Simulation summary

[HSE06 hybrid DFT] alpha-Al2O3 [R-3c], C on O's site next to C on O's site, in its lowest form at each charge (remark: not checked against measurements): lowest diagonal component of the elastic dipole tensor in its principal axes, for charge state +2 and a Fermi level at the valence band edge (positive if it swells the crystal) = 7.4 eV, intermediate principal double-force moment of the defect (elastic dipole, positive = expansive), charge +2, Fermi level at the top of the valence band = 15.1 eV, maximum eigenvalue of the elastic dipole tensor Pij for q = +2 and EF = E_VBM (positive = expansive) = 31.1 eV